Simulation summary

formula, case, method, remark, log10 of the ZPE-corrected reverse rate constant in s⁻¹ at 125 °C, log10 of the ZPE-corrected reverse rate constant in s⁻¹ at 400 °C
an N dangling bond (backed by two Si) near the interface of Si3N4 on Si(001), "3.1 Å into the amorphous Si3N4 from interface 1, total charge 0, reaction: N• + H2 → N-H + H", HISS + transition-state theory with a kT/h prefactor, one path at one site in one model; the products have a lower arrangement; not checked against measurements, 4.6, 8.2
O-vacancy defect near the interface of an amorphous SiO2 film on amorphous InGaZnO4 (model #2), "5.4 Å into the amorphous SiO2 from interface 1, total charge 0, reaction: Si-Si + H2S → Si-SH + H-Si", r2SCAN+rVV10 + transition-state theory with a kT/h prefactor, "one path at one site in one model; an end point may not be fully relaxed; more than one step, with one saddle converged; not checked against measurements", -6.6, 1.6
regular Si-Si bond near the SiO2/Si0.5Ge0.5(001) interface with Si0.5Ge0.5 strained to Si, "1.6 Å into the Si0.5Ge0.5 from interface 1, total charge 0, reaction: Si-Si + HF → Si-F + H-Si", r2SCAN+rVV10 + transition-state theory with a kT/h prefactor, one path at one site in one model; the products have a lower arrangement; not checked against measurements, -7.1, 1.3
Si DB with Si_2O backbonding near the interface of HfO2/SiO2/Si(001), "0.5 Å into the Si from interface 4, the lower (001) face of Si against SiO2, total charge +1, reaction: Si-H → bare Si + H in a nearby bond", HSE06 + transition-state theory with a kT/h prefactor, one path at one site in one model; this method missed its lab check, 2.1, 6.8
"threefold-coordinated Si atom with one dangling bond and three Si neighbours, near the interface between Si2N2O and Si(001)", "1.0 Å into the Si from interface 2, total charge +1, reaction: Si-H + H in a bond of the channel → bare Si + H2", HISS + transition-state theory with a kT/h prefactor, one path at one site in one model; the H2 is bound to the site; the same calculation in HSE06 missed its lab check, 9.1, 10.9
near-interface Si dangling bond with two Si and one O back-bonds at SiO2 on Si-strained Si0.75Ge0.25(001), "0.7 Å into the Si0.75Ge0.25 from interface 2, total charge 0, reaction: Si-H + HF → Si-F + H2", HSE06 + transition-state theory with a kT/h prefactor, one path at one site in one model; an end point may not be fully relaxed; the products have a lower arrangement; not checked against measurements, -5.6, 2.2
N3≡Ga• dangling bond near the Si3N4/Al0.25Ga0.75N polar-face interfaces, "0.6 Å into the Al0.25Ga0.75N from interface 1, the metal face, (0001), of Al0.25Ga0.75N against Si3N4, total charge 0, reaction: Ga• + H2O → Ga-OH + H", HSE06 + transition-state theory with a kT/h prefactor, one path at one site in one model; the bonds that change differ from those named; a higher saddle may be missing; the products have a lower arrangement; not checked against measurements, 3.5, 7.5
"Si DB with three O nearest neighbours near the interface of SiO2/4H-SiC, polar faces", "4.6 Å into the amorphous SiO2 from interface 1, the Si face, (0001), of 4H-SiC against SiO2, total charge 0, reaction: Si-H + HCl → Si-Cl + H2", RPBE + transition-state theory with a kT/h prefactor, one path at one site in one model; the products have a lower arrangement; not checked against measurements, -14.3, -2.9
an N dangling bond (backed by three Ga) near the interface of SiO2 on the polar faces of GaN, "0.8 Å into the GaN from interface 2, the N face, (000-1), of GaN against SiO2, total charge 0, reaction: N• + H2 → N-H + H", RPBE + transition-state theory with a kT/h prefactor, one path at one site in one model; no saddle lies above both ends; not checked against measurements, 6.5, 9.4
regular Al-Sn bond near the interface of amorphous Al2O3 on SnO(001), "0.7 Å into the SnO from interface 1, total charge 0, reaction: Al-Sn + H2O → Al-OH + H-Sn", HSE06+D3(BJ) + transition-state theory with a kT/h prefactor, one path at one site in one model; an end point may not be fully relaxed; not checked against measurements, -4.2, 3.0
an O vacancy near the interface of amorphous Al2O3 on amorphous InGa3Zn2O8, "6.7 Å into the amorphous InGa3Zn2O8 from interface 2, total charge +2, reaction: H in the O vacancy + H on a nearby anion → the vacancy + H2", HISS + transition-state theory with a kT/h prefactor, one path at one site in one model; not checked against measurements, 9.5, 11.1
N3≡Ga• dangling bond near the SiO2/Al0.25Ga0.75N polar-face interfaces, "0.6 Å into the Al0.25Ga0.75N from interface 1, the metal face, (0001), of Al0.25Ga0.75N against SiO2, total charge +1, reaction: Ga-H + H on an anion → bare Ga + H2", HISS + transition-state theory with a kT/h prefactor, one path at one site in one model; not checked against measurements, 10.9, 12.0
silicon dangling bond back-bonded to one oxygen and two germanium atoms near the interface of HfO2/SiO2 on Si0.75Ge0.25(001) biaxially strained to match silicon, "0.4 Å into the Si0.75Ge0.25 from interface 4, the lower (001) face of Si0.75Ge0.25 against SiO2, total charge 0, reaction: Si-H + H2O → Si-OH + H2", r2SCAN + transition-state theory with a kT/h prefactor, one path at one site in one model; the products have a lower arrangement; not checked against measurements, -5.0, 2.6
regular Ge-Ge bond near the nitrided GeO2/Ge(001) interface, "1.1 Å into the Ge from interface 2, total charge +1, reaction: Ge-H-Ge → Ge-Ge + H on a nearby anion", HSE06 + transition-state theory with a kT/h prefactor, one path at one site in one model; the products have a lower arrangement; not checked against measurements, -16.4, -4.2
missing O atom near the interface of amorphous Al2O3 with amorphous InGaZn4O7, "5.2 Å into the amorphous Al2O3 from interface 1, total charge +2, reaction: H in the O vacancy + H on a nearby anion → the vacancy + H2", r2SCAN + transition-state theory with a kT/h prefactor, "one path at one site in one model; an end point may not be fully relaxed; may include a change elsewhere in the stack; more than one step, with one saddle converged; the products have a lower arrangement; not checked against measurements", 9.1, 10.9
missing O atom near the interface of amorphous HfO2 with amorphous InGaZn4O7, "1.8 Å into the amorphous HfO2 from interface 1, total charge +2, reaction: H in the O vacancy + H on a nearby anion → the vacancy + H2", HSE06 + transition-state theory with a kT/h prefactor, one path at one site in one model; may include a change elsewhere in the stack; not checked against measurements, 2.4, 6.9
"Si-centred dangling bond with O₂Si back-bonds near the interface of SiO2 on Si(001), model #2", "0.9 Å into the amorphous SiO2 from interface 1, total charge 0, reaction: Si-H + H2O → Si-OH + H2", r2SCAN+rVV10 + transition-state theory with a kT/h prefactor, one path at one site in one model; the products have a lower arrangement; not checked against measurements, -4.5, 2.9
an O vacancy near the interface of amorphous HfO2 on amorphous InGaZnO4, "0.7 Å into the amorphous HfO2 from interface 2, total charge 0, reaction: the O vacancy + H2 → 2 H on its cations", HSE06 + transition-state theory with a kT/h prefactor, one path at one site in one model; not checked against measurements, -0.9, 5.0
missing O atom near the interface of amorphous HfO2 with amorphous In2O3, "2.4 Å into the amorphous In2O3 from interface 1, total charge +2, reaction: H in the O vacancy + H on a nearby anion → the vacancy + H2", HISS + transition-state theory with a kT/h prefactor, one path at one site in one model; an end point may not be fully relaxed; may include a change elsewhere in the stack; not checked against measurements, 7.6, 10.0
a Si dangling bond (backed by three N) near the interface of SiO2 on Si3N4, "2.0 Å into the amorphous Si3N4 from interface 1, total charge 0, reaction: Si-H → bare Si + H on a nearby anion", HISS + transition-state theory with a kT/h prefactor, one path at one site in one model; the products have a lower arrangement; not checked against measurements, -5.6, 2.2
an O vacancy near the interface of amorphous Al2O3 on amorphous InGaZnO4, "2.5 Å into the amorphous InGaZnO4 from interface 2, total charge +2, reaction: H in the O vacancy + H on a nearby anion → the vacancy + H2", HSE06 + transition-state theory with a kT/h prefactor, one path at one site in one model; an end point may not be fully relaxed; not checked against measurements, 3.7, 7.7
"dangling bond on an N atom bonded to three Ga, near the Al2O3–GaN(0001) interface", "1.1 Å into the GaN from interface 2, the N face, (000-1), of GaN against Al2O3, total charge +1, reaction: among the atoms of N-H + H on an anion, a step that breaks N-H and O-H and forms N-H, Al-O and O-H", HSE06 + transition-state theory with a kT/h prefactor, one path at one site in one model; a more direct path may be much lower; not checked against measurements, -8.2, 0.6
twofold-coordinated N with a dangling bond (bonded to two Si) near Si3N4/GaN interfaces on polar GaN faces, "2.7 Å into the amorphous Si3N4 from interface 1, the Ga face, (0001), of GaN against Si3N4, total charge 0, reaction: N• + H2 → N-H + H", RPBE + transition-state theory with a kT/h prefactor, "one path at one site in one model; the released atom ends up bonded, not free; not checked against measurements", -5.5, 2.2
trivalent Si center back-bonded to two N atoms and one O atom near the Si(001)/Si4O5N2 interface, "1.9 Å into the amorphous Si4O5N2 from interface 1, total charge 0, reaction: Si• + NH3 → Si-NH2 + H", RPBE + transition-state theory with a kT/h prefactor, "one path at one site in one model; the bonds that change differ from those named; the released atom ends up bonded, not free; not checked against measurements", 2.6, 7.1